## Ti16NiPt16Ge16 [I-43m]
HSE06 results
calculated band gap in the presence of spin-orbit coupling: 1.25 eV

## K8Ag8Mg8HfSn7O32 [P1, triclinic]
r2SCAN+rVV10 results
formation energy from the elements: -1.93 eV per atom

## NbV2O6 [Pmn21], (011) surface
r²SCAN results
specific surface energy: 0.83 J/m2

## Na2Sc2Hf5N8 [P-3m1, trigonal]
r²SCAN results
cell volume per atom: 12.9 Å³ per atom

## SrCaSi [Pnma]
r2SCAN+rVV10 results
net magnetization: 0.00 Bohr magnetons per atom

## Bi4NbO7Cl3 [Cm, monoclinic]
r2SCAN+D4 results
bulk modulus B_0: 66 GPa

## Cu3O2(O2) [P-1, triclinic], (011) surface
r2SCAN+U+rVV10 results
specific surface energy: 1.11 J/m2

## Ca9W2O9 [P4/nmm, tetragonal]
r²SCAN results
net magnetization: 0.00 Bohr magnetons per atom

## Nd3BeAlS7 [P63, hexagonal]
r²SCAN results
remark: 4f moments left out
net magnetization: 0.00 Bohr magnetons per atom

## AgAlS2 [Pna21, orthorhombic], (120) surface
r²SCAN results
adsorption energy of the undissociated H2 molecule with the r²SCAN meta-GGA: -0.08 eV

## LaLuO3 [R3c, rhombohedral]
r²SCAN results
bulk modulus B_0: 131 GPa

## famatinite (Cu3SbS4), (102) surface
r²SCAN results
adsorption energy of the undissociated H2O molecule with the r²SCAN meta-GGA: -0.52 eV